Computed values

When the Y_W defect in Al₅W in P6₃22 (1-in-8 replacement) is calculated with r2SCAN+D3(BJ)-ATM, the density of states within about 0.4 eV of the Fermi level is 0.244 states/eV per atom.
When the Ir_Ta defect in B-tantalum pentoxide (12.5% Ir doping) is calculated with r2SCAN, the net spin moment of the cell is 2 μB and the largest spin moment on one atom is 0.892 μB.
When the Sb_As defect in Ni₂YCaAs₂ in P3̄m1 (12.5% Sb doping) is calculated with r2SCAN, the lattice constant a is 4.043 Å, the lattice constant c is 8.099 Å, the mean distance from the doped site to its 3 nearest neighbours is 2.451 Å and the change in volume per atom is 2.135 %.
When the I_Te defect (site 1 of 2) in ordered Sc₃AsTe₁.₅Se₀.₅ in P1̄ (1-in-9 replacement) is calculated with PBEsol, the substitution energy is 0.6 eV.
When GaNiPtRh in F4̄3m is calculated with LDA, the density of states within about 0.2 eV of the Fermi level is 1.260 states/eV per atom, the mean Fermi velocity is 1.820 10⁵ m/s, the spin polarisation near the Fermi level is -44.83 % and the largest spin moment on one atom is 0.447 μB.
When NiPt₂CoFe₆ (110) in P4mm (5.8 Å thin film) is calculated with r2SCAN, the work function is 4.8 eV.
When the v_Ru× defect in Zn₂CuRu in P4/mmm (32-atom host supercell) is calculated with rMS-RPBEl, the density of states within about 0.4 eV of the Fermi level is 0.378 states/eV per atom.
When MnMgF₄ (010) in C2/c (10.8 Å thin film) is calculated with HSE06, the net magnetic moment is 0.8 μB per atom.
We ran PET-OMAD-S+D3(BJ) (machine-learned potential) on the As_N defect (site 5 of 6) in Al₃GaSc₂N₆ in P3m1 (1-in-24 replacement) and found that its substitution energy is 6.6 eV.
We ran r2SCAN on ordered Hf₀.₅Zr₀.₅NbSn in Fmm2 and found that its density of states within about 0.4 eV of the Fermi level is 0.552 states/eV per atom, its shear modulus (Hill average) is 45.31 GPa, its Young's modulus (Hill average) is 122.0 GPa, its Poisson's ratio (Hill average) is 0.347, its longitudinal speed of sound in a polycrystal is 4.606 km/s and its transverse speed of sound in a polycrystal is 2.231 km/s.
When the Mgᵢ× defect in half-Heusler SnPtMg (24-atom host supercell) is calculated with mBEEF, the density of states within about 0.4 eV of the Fermi level is 0.390 states/eV per atom.
When Ni₄PdCo (112̄0) in P3m1 (7.6 Å thin film) is calculated with HSEsol (remark: doubtful: the run may have ended in a false, metastable or unconverged electronic or spin state), the density of states within about 0.2 eV of the Fermi level is 0.231 states/eV per atom, the spin polarisation near the Fermi level is -12.91 % and the largest spin moment on one atom is 2.253 μB.
When the Rh_In× defect in InRh₂Mn in P4/mmm (32-atom supercell at -1% (001) epitaxial strain) is calculated with PBEsol, the mean outward shift of the defect site's first shell of neighbours is -0.024 Å and the largest shift of a host atom is 0.107 Å.
When CuMgCa (100) in P4/nmm (16.9 Å thin film) is calculated with PBEsol, the calculated band gap is 0.0 eV.
When a two-dimensional crystal of W₃NbS₈ in Pm (number of layers: 1) is calculated with rev-vdW-DF2, the density of states within about 0.2 eV of the Fermi level is 0.280 states/eV per atom.
When CuYO₃ (100) in Pnma (6.2 Å thin film) is calculated with PBEsol+U, the ionization potential is 5.9 eV.
We ran AM05 on ordered Cs₀.₅Rb₀.₅NaCdO₂ in C2 and found that its formation energy is -1.2 eV per atom.
When the Ta_Ti× defect in TaTiHf₂N in P4/mmm (pure-element reservoirs, 30-atom supercell) is calculated with r2SCAN+SOC, the formation energy is 0.5 eV.
We ran AM05 on the Arᵢ× defect in AlCsTe₃ in P2₁/c (40-atom host supercell) and found that its calculated widest gap near the Fermi level is 1.307 eV and its calculated gap between filled and empty levels is 1.307 eV.
When a (010) slab of iridium(III) sulfide (Ir₂S₃) in Pbcn (9.0 Å thin film) is calculated with HSE06, the electron affinity is 5.2 eV.
When V₅Si (010) in Cmmm (18.3 Å thin film) is calculated with HSE06, the calculated band gap is 0.0 eV.
We ran r2SCAN on Ni₂SrSb₂ (100) in P4/nmm (4.5 Å thin film) and found that its surface energy is 0.7 J/m².
When Mg₃CaBa₂ in P4/mmm is calculated with MACE-MPA-0 (machine-learned potential), the elastic constant C44 is 16.78 GPa and the Poisson's ratio (Hill average) is 0.216.
We ran HSE06 on the v_Pd× defect (site 2 of 2) in Pd₃BaGe in Imma (pure-element reservoirs, 30-atom supercell) (remark: doubtful: it includes the strain energy of another functional's geometry) and found that its formation energy is 1.3 eV.
When the (110) surface of RbUAuSe3 in Cmcm (7.9 Å film) is calculated with PBEsol, the net magnetic moment is 0.3 μB per atom.
When a two-dimensional crystal of Pt₂TaS₂Se₄ in Cm (2 layers thick) is calculated with HISS, the calculated band gap is 0.0 eV.
We ran r2SCAN on a neutral La-on-Cu antisite in La5PdCu2 in Fmmm (32-atom cell) (remark: doubtful: the result may have an error that comes from the set-up or the analysis) and found that its mean outward shift of the defect site's first shell of neighbours is 0.300 Å.
We ran PET-OMat-S (machine-learned potential) on Zn₆Pd₅ in C2/m (remark: without LO-TO splitting) and found that its highest zone-center phonon frequency is 217 cm⁻¹.
We ran r2SCAN+D3(BJ)-ATM on a two-dimensional crystal of SnZrTe₄ in P2/m (number of layers: 1) and found that its work function is 5.4 eV.
We ran TASK on a slab cut parallel to the (001) plane of ScSe₂ (film thickness ~10 Å) and found that its ionization potential is 5.5 eV.
We ran optB88-vdW on a two-dimensional crystal of SbAt₃ in R3̄ (2 layers thick) and found that its cleavage energy is 0.3 J/m².
We ran HSE12s on AlGaInP₃ in P1 and found that its calculated widest gap near the Fermi level is 2.014 eV and its calculated gap between filled and empty levels is 2.014 eV.